{"compound": "Sr3SnNb8O24", "space_group": "#2", "method": "hybrid DFT (HSE06)", "theoretical band gap [eV]": 3.00}
{"compound": "Cu3SbTe4", "space_group": "#121", "method": "hybrid DFT (HSE06)", "theoretical band gap [eV]": 0.00}
{"compound": "W2Be3Si", "space_group": "#166", "method": "DFT (r2SCAN)", "theoretical band gap [eV]": 0.00}
{"compound": "As2Se3", "space_group": "#12", "experiment": "As2Se3 (amorphous): optical gap 1.76 eV (298 K, Tauc gap)", "method": "r²SCAN+rVV10", "theoretical band gap [eV]": 0.77}
{"compound": "CsLi3MgTe3", "space_group": "Cmme", "method": "G0W0 with spin-orbit coupling", "theoretical band gap [eV]": 3.65}
{"compound": "BiSbSe2S", "space_group": "#62", "method": "HSE06+D3", "theoretical band gap [eV]": 1.25}
{"compound": "Co2Ga4O9", "space_group": "#12", "method": "r²SCAN+U", "theoretical band gap [eV]": 2.20}
{"compound": "YWO4", "space_group": "#2", "method": "DD-r²SCANH with spin-orbit coupling", "theoretical band gap [eV]": 2.75}
{"compound": "ZnHfN2", "space_group": "#186", "method": "DFT (r2SCAN)", "theoretical band gap [eV]": 2.43}
{"compound": "Al3RuO6", "space_group": "#146", "method": "hybrid DFT (HSE06)", "theoretical band gap [eV]": 2.27}
{"compound": "SrGeO2(OH)2", "space_group": "Fdd2", "method": "hybrid DFT (HSE06)", "theoretical band gap [eV]": 5.68}
{"compound": "Ba2GaSbO6", "space_group": "#225", "method": "hybrid DFT (HSE06)", "theoretical band gap [eV]": 2.26}
{"compound": "GdScTeO6", "space_group": "#150", "method": "DFT (r2SCAN)", "theoretical band gap [eV]": 3.82}
{"compound": "Na2Sr4(O2)5", "space_group": "#14", "method": "hybrid DFT (HSE06)", "theoretical band gap [eV]": 4.74}
{"compound": "LiMgAl3P4", "space_group": "#31", "method": "DFT (r2SCAN)", "theoretical band gap [eV]": 2.22}
{"compound": "Pb12Ti11TcO35F", "space_group": "#1", "method": "hybrid DFT (HSE06)", "theoretical band gap [eV]": 2.71}
{"compound": "NiHf3S6", "space_group": "#62", "method": "hybrid DFT (HSE06)", "theoretical band gap [eV]": 1.29}
{"compound": "Y2Ag2In", "space_group": "#127", "method": "DFT (r2SCAN)", "theoretical band gap [eV]": 0.00}
{"compound": "Ge2NbOF7", "space_group": "#7", "method": "hybrid DFT (HSE06)", "theoretical band gap [eV]": 4.47}
{"compound": "La4NiAl", "space_group": "#216", "method": "DFT (r2SCAN)", "theoretical band gap [eV]": 0.00}
{"compound": "ZrSnO3", "space_group": "#14", "method": "hybrid DFT (HSE06)", "theoretical band gap [eV]": 3.01}
{"compound": "AlSbO4", "space_group": "#14", "method": "PBE0", "theoretical band gap [eV]": 4.69}
{"compound": "LiY2CuSe4", "space_group": "#160", "method": "DD-r²SCANH with spin-orbit coupling", "theoretical band gap [eV]": 2.15}
{"compound": "NiTi3S6", "space_group": "R3m", "experiment": "Ni0.3333TiS2 (alloy): band gap 0 eV (a metal, no gap)", "method": "DFT-PBEsol", "theoretical band gap [eV]": 0.00}
{"compound": "NdBCSe", "space_group": "#64", "method": "r²SCAN+rVV10", "remark": "4f levels left out", "theoretical band gap [eV]": 0.12}
{"compound": "BaPbAl4O2(BO3)4", "space_group": "#2", "method": "hybrid DFT (HSE06)", "theoretical band gap [eV]": 5.29}
{"compound": "K2TaNbO6", "space_group": "#2", "experiment": "KTa0.5Nb0.5O3 (alloy): band gap 3.6 eV", "method": "hybrid DFT (HSE06)", "theoretical band gap [eV]": 5.44}
{"compound": "Rb2SnBr4", "space_group": "#65", "method": "hybrid DFT (HSE06)", "theoretical band gap [eV]": 3.37}
{"compound": "WMo2Te6", "space_group": "Cm", "method": "r²SCAN+rVV10", "theoretical band gap [eV]": 0.97}
{"compound": "Y3ScO6", "space_group": "#206", "method": "hybrid DFT (HSE06)", "theoretical band gap [eV]": 5.37}
{"compound": "AlGe2Se", "space_group": "#164", "method": "G0W0 with spin-orbit coupling", "theoretical band gap [eV]": 1.07}
{"compound": "Na2Ba4Ca3MgB6N12", "space_group": "#12", "method": "hybrid DFT (HSE06)", "theoretical band gap [eV]": 3.50}